First-principles data

compound & space group & case & functional & result \\
\hline
ordered Hg$_{0.5}$Zn$_{0.5}$Se & P$\bar{4}$m2 & - & r2SCAN+rVV10 & dE_g/dP 38.9 meV/GPa; calculated band-gap deformation potential dE_g/d ln V -2.34 eV; calculated dE_g^dir/d ln V -2.34 eV; bulk modulus B 60.2 GPa \\
spinel Y$_2$CaS$_4$ & - & - & r2SCAN+rVV10 & heat of formation -2.4 eV atom⁻¹ \\
Al$_2$Y$_4$O$_9$ & P2$_1$/c & - & DFT (r2SCAN) & average Bader volume per Y atom 12.6 Å3; average Bader volume per Al atom 3.6 Å3; average Bader volume per O atom 16.1 Å3 \\
Zn$_7$Co$_5$La & Imm2 & - & DFT (r2SCAN) & ρλ along the worst axis 22.1 ×10⁻¹⁶ Ω m²; spin polarization of the current 65 % \\
C$_{12}$H$_{11}$N$_2$O$_8$V & P2$_1$/m & - & r2SCAN+rVV10 & electron effective mass along b 1.7 m₀; conduction-band effective mass along a 3.0 m₀ \\
ZnAgCu & C2/m & - & DFT (r2SCAN) & cell volume per atom 14 Å³/atom \\
CrAmTeO6 & P-31c & - & r2SCAN+U & heat of formation -2.2 eV atom⁻¹ \\
RhMoP$_2$ & P6$_3$/mmc & - & DFT (r2SCAN) & plasma frequency ω$_p$ 4.36 eV; r.m.s. Fermi speed 5.00 ×10⁵ m/s; bulk resistivity × electron mean free path 13.6 ×10⁻¹⁶ Ω m²; minimum unscreened plasma frequency 4.11 eV; maximum Drude plasma frequency 4.82 eV; resistivity–mean free path product along the best axis 13.6 ×10⁻¹⁶ Ω m² \\
CsHoGeSe3 & P21/m & - & r2SCAN+rVV10 & cell volume per atom 32 Å³/atom \\
Re$_2$SrBa$_2$N$_6$ & C2/m & - & DFT (r2SCAN) & first-neighbor distance r(Re–N) 1.77 Å; first-neighbor distance r(Sr–N) 2.55 Å; first-neighbor distance r(Ba–N) 2.87 Å \\
RhNiCsBr$_6$ & P312 & - & r2SCAN+U+rVV10 & cell volume per atom 33 Å³/atom \\
stannite Cu2ZnSiTe4 & I-42m & - & r2SCAN+rVV10 & average Bader volume per Cu atom 16.6 Å3; average Bader volume per Zn atom 17.1 Å3; average Bader volume per Si atom 17.3 Å3; average Bader volume per Te atom 35.5 Å3 \\
C$_7$H$_{13}$CoN$_6$ & P2$_1$/m & - & r2SCAN+rVV10 & elastic tensor component C$_{44}$ 4.5 GPa; elastic tensor component C$_{55}$ 7.1 GPa; elastic tensor component C$_{66}$ 0.8 GPa; elastic tensor component C$_{15}$ 4.2 GPa; elastic tensor component C$_{25}$ 1.8 GPa; elastic tensor component C$_{35}$ -0.3 GPa \\
C$_6$H$_{18}$Cl$_2$N$_2$O$_2$ & P$\bar{1}$ & - & r2SCAN+rVV10 & bulk modulus K 18 GPa \\
AgLiI$_2$ & P3m1 & - & hybrid DFT (HSE06) & calculated minimum vertical gap between the valence and conduction bands 3.35 eV; calculated band gap with SOC 3.07 eV; calculated minimum direct band gap with spin-orbit coupling 3.07 eV \\
YMgAlSe4 & Imma & - & r2SCAN+rVV10 & first-neighbor distance r(Al–Se) 2.41 Å; first-neighbor distance r(Mg–Se) 2.73 Å; first-neighbor distance r(Y–Se) 2.82 Å \\
Mg$_3$Sr$_2$ & Cmce & - & DFT (r2SCAN) & interband ε$_2$ at 0.5 eV 83; interband ε$_2$ at 0.75 eV 53; interband ε$_2$ at 1 eV 30; interband ε$_2$ at 1.25 eV 18; interband ε$_2$ at 1.5 eV 10; interband ε$_2$ at 2 eV 5.5 \\
Cu5Al & C2/m & - & DFT (r2SCAN) & occupation n_3d per Cu atom 9.8; barycentre of the filled part of the Cu 3d band referenced to the Fermi energy -3.34 eV; occupation n_3p per Al atom 2.8; barycentre of the filled part of the Al 3p band referenced to the Fermi energy -4.17 eV \\
ZnAg$_7$ & Fm$\bar{3}$m & - & DFT (r2SCAN) & occupation n_4d per Ag atom 9.9; barycentre of the filled part of the Ag 4d band referenced to the Fermi energy -4.89 eV; occupation n_3d per Zn atom 10; barycentre of the filled part of the Zn 3d band referenced to the Fermi energy -7.62 eV \\
PdAgCs$_2$F$_6$ & Fm$\bar{3}$m & - & DFT (r2SCAN) & cell volume per atom 17 Å³/atom \\
C$_{10}$H$_{10}$Cl$_2$N$_2$Pd & C2/c & - & r2SCAN+rVV10 & first-neighbor distance r(H–C) 1.08 Å; first-neighbor distance r(N–C) 1.34 Å; first-neighbor distance r(N–Pd) 2.02 Å; first-neighbor distance r(Pd–Cl) 2.31 Å \\
Ni$_4$YLa$_3$ & Pmm2 & - & DFT (r2SCAN) & hyperbolic bandwidth 0.00 eV; interband ε$_2$ averaged over 800–2500 nm 32 \\
Y$_2$LaS$_4$ & Cmcm & - & hybrid DFT (HSE06) & calculated E$_g$ 0.0 eV \\
V$_2$Co$_2$PbO$_8$ & I4$_1$cd & - & r2SCAN+U & dE_g/dP -21.4 meV/GPa; calculated band-gap deformation potential dE_g/d ln V 1.93 eV; calculated dE_g^dir/d ln V 1.93 eV; volume dependence of the magnetic moment, ∂ln m/∂ln V 0.07; bulk modulus B 90.1 GPa \\
MgMnSiO4 & Pnma & - & hybrid DFT (HSE06) & calculated minimum vertical gap between the valence and conduction bands 4.61 eV \\
V$_4$TlO$_{10}$ & P$\bar{1}$ & - & r2SCAN+U & bulk modulus K 65 GPa \\
La$_2$LiAsO$_6$ & C2/m & - & DFT (r2SCAN) & occupation n_5d per La atom 1.1; La 5d-band center vs. VBM (occupied states) -2.41 eV; occupation n_4f per La atom 0.2; La 4f-band center vs. VBM (occupied states) -1.53 eV; occupation n_4s per As atom 0.6; As 4s-band center vs. VBM (occupied states) -8.55 eV \\
Sn$_5$Pt$_4$ & P6$_3$/mmc & 119Sn Mössbauer spectroscopy & DFT (r2SCAN) & ⟨δ⟩ relative to CaSnO$_3$ or SnO$_2$ 1.87 mm/s \\
MnLa$_4$OSe$_6$ & P6$_3$mc & - & DFT (r2SCAN) & average Bader volume per La atom 21.0 Å3; average Bader volume per Mn atom 13.0 Å3; average Bader volume per O atom 13.8 Å3; average Bader volume per Se atom 31.0 Å3 \\
Ba$_6$TlTe$_2$I$_3$ & C2/m & - & r2SCAN+rVV10 & Tl 6s partial density of states at the Fermi level per eV per Tl atom 0.00; Tl 6p partial density of states at the Fermi level per eV per Tl atom 1.63; Ba 5d partial density of states at the Fermi level per eV per Ba atom 0.36; Te 5s partial density of states at the Fermi level per eV per Te atom 0.002; Te 5p partial density of states at the Fermi level per eV per Te atom 0.037; I 5p partial density of states at the Fermi level per eV per I atom 0.029 \\
C$_{14}$H$_{20}$O$_3$ & P$\bar{1}$ & - & r2SCAN+rVV10 & energy above the ground-state hull 174 meV atom⁻¹; E$_{coh}$ 4.62 eV atom⁻¹; crystallographic density D$_x$ 1.31 g/cm^3 \\
C$_{10}$H$_{10}$BCl$_3$CuF$_4$N$_2$S$_2$ & P$\bar{1}$ & - & r2SCAN+rVV10 & B NQCC (absolute value) 0.263 MHz; highest ν$_{NQR}$(B) 0.136 MHz \\